We ran binary-encounter-Bethe (BEB) theory on Hartree-Fock orbitals with an ωB97M-V threshold on gaseous SnMe2Et (name: ethyldimethyltin) (remark: not checked against measurements) and found that its maximum total electron-impact ionization cross section is 16.0 Å² and its electron energy at which the ionization cross section peaks is 66 eV.

When an interstitial argon atom in Mo (space group Im-3m, cubic) (in equilibrium with argon at 1 bar, assuming no compound precipitates) is calculated with r2SCAN+rVV10 on rescaled r2SCAN geometries (remark: not checked against measurements), the log10 of the argon solubility (atoms per host atom) at 100 °C is -179.9, the log10 of the argon solubility (atoms per host atom) at 400 °C is -102.6 and the log10 of the argon solubility (atoms per host atom) at 800 °C is -66.8.

We ran RPBE ΔSCF on r2SCAN+rVV10 geometries on a surface Al atom (bonded to 6 Ru and 4 Al, and to Al of the adsorbate; 0.1 Å below the adsorbate-free surface's top heavy atom) beside intact adsorbed Al(NMe2)3 on clean RuAl(110) slab (coverage 1.00 × 10¹⁴ cm⁻²) (remark: its lab check passed, but had no case like this; its calibration, in a metal, may not carry over) and found that its Al 2p3/2 BE (vs. EF, one-point calibration to experiment) is 71.87 eV.

We ran r2SCAN-D4//PBE0-D3(BJ) on the gas-phase reaction [InH3]2 → 2 InH3 (remark: not checked against measurements) and found that its Δ_dissH(298 K) is 104.8 kJ mol⁻¹.